DFT results

r2SCAN+D3(BJ) predicts that a Hg substitutional on Ga in In3GaSe3S (P3m1) (1 in every 4 substituted) (remark: doubtful: it includes the strain energy of another functional's geometry) has a substitutional energy of 1.29 eV.